DFT results

compound  space group  system  method  remark  result  lab value
SrPdAg4  P-6m2  -2% biaxial strain in the (10-10) plane  hybrid DFT (HSE06)  -  computed E_gap 0.0 eV  -
CoPt  P4/nmm  on the lattice of RuPt  DFT (PBEsol)  without LO-TO splitting  highest-frequency Γ mode without LO–TO splitting 199 cm-1  -
Ba2AlTaO6  Fm-3m  +1.5% uniaxial strain along [001]  hybrid DFT (HSE06)  -  computed E_gap 4.7 eV  -
TiAg3Se4  P-43m  -  MACE-MPA-0 (machine-learned potential)  -  formation energy from the elements -0.5 eV/atom  -
LiYAuIn  F-43m  -  vdW-DF  without LO-TO splitting  highest-frequency Γ mode without LO–TO splitting 267 cm-1  -
LaAgZn2  R-3m  -  DFT (PBEsol)  -  electronic density of states near the Fermi level (within about 0.2 eV) 0.836 states/eV per atom; ⟨v_F⟩ 4.101 10⁵ m/s; Voigt–Reuss–Hill shear modulus 20.35 GPa; Young's modulus (Voigt–Reuss–Hill average) 55.44 GPa; elastic stiffness constant C11 122.2 GPa; elastic stiffness constant C12 60.23 GPa  -
zinc oxide  R3m  +3% uniaxial strain along [0001]  hybrid DFT (HSE06)  -  computed E_gap 2.4 eV  unstrained ZnO (wurtzite, P63mc): band gap = 3.2 eV
Sr2BiTaO6  C2/m  -  MACE-MPA-0 (machine-learned potential)  -  cell volume per atom 15 Å3/atom  -